First-principles data

| Compound | Symmetry | System | Theory | Remark | Result | measured |
|---|---|---|---|---|---|---|
| Cu2AuSn | F-43m | - | GGA-PBEsol | - | cell volume per atom 15.7 Å^3/atom | - |
| Ga2BC2 | I4/mmm | - | MACE-MPA-0 (machine-learned potential) | - | cell volume per atom 11.2 Å^3/atom | - |
| InTi2S3 | P-3m1 | - | GGA-PBE | - | average DOS within approximately ±0.2 eV of the Fermi level 0.574 states/eV per atom | - |
| NiW3 | Pm-3m | - | GGA-PBE | doubtful: it includes the strain energy of another functional's geometry | formation energy from the elements 0.19 eV atom⁻¹ | - |
| CdZnP2S6 | C2 | +2% biaxial strain in the (001) plane | PET-OMat-S+D3(BJ) (machine-learned potential) | - | cell volume per atom 21.3 Å^3/atom | - |
| Cu4RbTe3 | P4/mmm | - | PET-MAD-S 1.6 (machine-learned potential) | - | formation energy from the elements -0.31 eV atom⁻¹ | - |
| PAsO4 | Pnma | biaxially strained by -1% in the (100) plane | DFT-LDA | - | direction-averaged hole mass mh (harmonic mean) 1.818 m0; strain energy 1.159 meV/atom; ⟨σ∥⟩ (tension positive) -1.615 GPa | - |
| Cu7InO4 | P2/m | uniaxial strain ∥ [001]: -1.5% | GGA-PBE | doubtful: the gap is so narrow that the bands may be inverted | direction-averaged hole mass mh (harmonic mean) 0.989 m0 | - |
| TaYO4 | P2_1 | - | GGA-PBEsol | - | shear sound speed (polycrystalline) 3.321 km s⁻¹; Debye temperature derived from elastic moduli 485.0 K | - |
| CdMnTe2 | R3m | - | GGA-PBEsol | not the ground state | net magnetic moment μ 1.25 μ_B/atom | - |
| Sn2Nb2S3Se5 | P3m1 | - | PBE+D3(BJ) | - | formation energy from the elements -0.53 eV atom⁻¹ | - |
| BiVC2 | P3m1 | - | PET-OMat-S (machine-learned potential) | doubtful: it includes the strain energy of another functional's geometry | formation energy from the elements 0.82 eV atom⁻¹ | - |
| Ti5Mo2C3N4 | Cm | +3% biaxial strain in the (001) plane | GGA-PBEsol | - | largest Ti–ligand distance in the first coordination shell 2.209 Å; strain perpendicular to the (001) plane -1.901 % | - |
| Li2HfMoO6 | R3 | - | GGA-PBE | - | formation energy from the elements -2.52 eV atom⁻¹ | - |
| TiO2 | P3_121 | ε = +1% along [0001], all other strain components zero | WC | doubtful | direction-averaged hole mass mh (harmonic mean) 1.628 m0 | unstrained TiO2 (anatase, I41/amd): hole mass = 0.8 m_e |
| TiAl2PbO6 | P4/mmm | 5 GPa | GGA-PBE | - | cell volume per atom 10.0 Å^3/atom | - |